Computed values

Compound, Space group, System, Theory, Remark, Result
HfTi4N5, I4/m, +3% uniaxial strain along [001], vdW-DF-cx, -, density of electronic states g(E) within roughly 0.2 eV on either side of the Fermi level 0.426 states/eV per atom
Pb2ZrNbO6, "P4/mmm, No. 123", -, DFT-PBEsol, -, density of electronic states g(E) within roughly 0.2 eV on either side of the Fermi level 0.437 states/eV per atom
Fe3Co2Ni, "P4/mmm, No. 123", -, AM05, -, density of electronic states g(E) within roughly 0.2 eV on either side of the Fermi level 1.073 states/eV per atom; spin polarisation near the Fermi level -75.16 %; maximum spin magnetic moment on a single atom 2.686 μB
tetragonal Nb4N3, -, (001) in-plane biaxial strain of -1.6%, DFT (LDA), -, density of electronic states g(E) within roughly 0.2 eV on either side of the Fermi level 0.374 states/eV per atom; strain energy 15.44 meV per atom; mean in-plane normal stress in the tension-positive convention -13.58 GPa
PtNi3Si4, "Cmmm, No. 65", -, LAK, -, density of electronic states g(E) within roughly 0.2 eV on either side of the Fermi level 0.276 states/eV per atom
ordered PdGe0.5Si0.5, "Pmn2_1, No. 31", -, DFT (LDA), -, density of electronic states g(E) within roughly 0.2 eV on either side of the Fermi level 0.251 states/eV per atom
Ag2SeP, "R-3m, No. 166", -, DFT-PBEsol, -, density of electronic states g(E) within roughly 0.2 eV on either side of the Fermi level 0.501 states/eV per atom; ⟨v_F⟩ 7.242 10⁵ m/s
L11 PtCu, -, -, LAK, -, density of electronic states g(E) within roughly 0.2 eV on either side of the Fermi level 0.358 states/eV per atom; ⟨v_F⟩ 8.543 10⁵ m/s
SrNiMnAs2, "I-4m2, No. 119", -, LAK, doubtful, density of electronic states g(E) within roughly 0.2 eV on either side of the Fermi level 0.445 states/eV per atom; spin polarisation near the Fermi level 75.20 %; maximum spin magnetic moment on a single atom 3.735 μB
rock-salt TaC, "Fm-3m, No. 225", -, DFT-PBEsol, -, density of electronic states g(E) within roughly 0.2 eV on either side of the Fermi level 0.313 states/eV per atom; ⟨v_F⟩ 9.602 10⁵ m/s
Fe2CoCu, P2/m, +1.2% biaxial strain in the (001) plane, DFT (LDA), -, density of electronic states g(E) within roughly 0.2 eV on either side of the Fermi level 0.840 states/eV per atom; ⟨v_F⟩ 3.033 10⁵ m/s; spin polarisation near the Fermi level -56.24 %; maximum spin magnetic moment on a single atom 2.554 μB; strain energy 4.175 meV per atom; mean in-plane normal stress in the tension-positive convention 4.863 GPa
Na5NiSO2, "P4/mmm, No. 123", (100) in-plane biaxial strain of -1%, DFT-PBEsol, -, density of electronic states g(E) within roughly 0.2 eV on either side of the Fermi level 0.611 states/eV per atom; spin polarisation near the Fermi level -100 %; maximum spin magnetic moment on a single atom 0.773 μB; strain energy 1.370 meV per atom; mean in-plane normal stress in the tension-positive convention -1.125 GPa
alpha-Sn, -, "uniaxial [001] strain of +1.6%, laterally clamped", DFT-PBEsol, -, density of electronic states g(E) within roughly 0.2 eV on either side of the Fermi level 0.073 states/eV per atom; strain energy 1.328 meV per atom; applied uniaxial stress (σ > 0 for tension) 0.953 GPa
WC-type NbN, "P-6m2, No. 187", -, MS2, -, density of electronic states g(E) within roughly 0.2 eV on either side of the Fermi level 0.095 states/eV per atom
CdSnN2, "R3m, No. 160", -, DFT-PBE, -, density of electronic states g(E) within roughly 0.2 eV on either side of the Fermi level 0.160 states/eV per atom; ⟨v_F⟩ 1.896 10⁵ m/s
NbSTe, "P-3m1, No. 164", -, LAK, -, density of electronic states g(E) within roughly 0.2 eV on either side of the Fermi level 0.641 states/eV per atom
WFe2B4, "Immm, No. 71", -, DFT-PBEsol, -, density of electronic states g(E) within roughly 0.2 eV on either side of the Fermi level 0.496 states/eV per atom; spin polarisation near the Fermi level -53.34 %; maximum spin magnetic moment on a single atom 0.656 μB
W3MoIr2Cu2, Pm, "+3% biaxial strain in the (010) plane, other dimensions held", DFT-PBEsol, -, density of electronic states g(E) within roughly 0.2 eV on either side of the Fermi level 0.764 states/eV per atom; strain energy 49.29 meV per atom; mean in-plane normal stress in the tension-positive convention 17.26 GPa
FeMnCoNi, "Pmmm, No. 47", -, PW91, -, density of electronic states g(E) within roughly 0.2 eV on either side of the Fermi level 0.956 states/eV per atom; ⟨v_F⟩ 2.433 10⁵ m/s; spin polarisation near the Fermi level -60.53 %; maximum spin magnetic moment on a single atom 3.250 μB
VPtTe4, "C2/m, No. 12", "uniaxial [001] strain of -2.25%, laterally clamped", DFT (LDA), -, density of electronic states g(E) within roughly 0.2 eV on either side of the Fermi level 0.608 states/eV per atom; spin polarisation near the Fermi level 42.08 %; maximum spin magnetic moment on a single atom 1.454 μB
SnHgSeTe, "Pmm2, No. 25", -, PBE+D3(BJ), -, density of electronic states g(E) within roughly 0.2 eV on either side of the Fermi level 0.231 states/eV per atom; ⟨v_F⟩ 6.880 10⁵ m/s
Ag2PdSn, "Pm, No. 6", (100) in-plane biaxial strain of -0.5%, DFT (r2SCAN), -, density of electronic states g(E) within roughly 0.2 eV on either side of the Fermi level 0.344 states/eV per atom; strain energy 0.357 meV per atom; mean in-plane normal stress in the tension-positive convention -0.736 GPa
ordered Nb0.5Ta0.5N, "P-3m1, No. 164", fixed HfTaN2 cell, DFT (r2SCAN), -, density of electronic states g(E) within roughly 0.2 eV on either side of the Fermi level 0.337 states/eV per atom; ⟨v_F⟩ 3.947 10⁵ m/s
Sc4GeAlC2, "P-6m2, No. 187", [0001] axis strained uniaxially by +3%, DFT (LDA), -, density of electronic states g(E) within roughly 0.2 eV on either side of the Fermi level 0.491 states/eV per atom